According to HSE, O₄SbSc (space group I4̄m2, #119) has an energy of formation of -2.38 eV/atom.

According to r²SCAN, SiTh₂ (space group I4/mcm, #140) has a density of 9.99 g/cm³, an energy above competing phases of 15 meV/atom, a cohesive energy of 6.07 eV/atom and a states at Fermi level of 0.58 per eV per atom.

At the r²SCAN+U level, CuNiO₅S (space group C2/c, #15) shows a computed least direct gap of 1.47 eV.

According to r²SCAN, HfScTc₂ (space group Fm3̄m, #225) has a volume of 17.0 Å³/atom.

At the r²SCAN+rVV10 level, BaMoO3(SeO3) (space group P21/c) shows an energy of formation of -2.14 eV/atom.

At the r²SCAN level, BaBiF₆ (space group C2, #5) shows a density of 6.10 g/cm³, an energy above competing phases of 41 meV/atom and a cohesive energy of 4.20 eV/atom.

According to r²SCAN+U, Cl₄CrLi₂ (space group Imma, #74) has a net moment of 0.00 μB/atom.

According to r²SCAN+rVV10, P (space group I4/mcm) has a density of 3.10 g/cm³, an energy above competing phases of 421 meV/atom, a cohesive energy of 3.13 eV/atom and a states at Fermi level of 0.33 per eV per atom. Measurements on P (phase not stated) find a cohesive energy of 332.2 kJ/mol. Measurements on P (yellow (white) phosphorus, I-43m) find a density of 1.82 g/cm³ (293 K).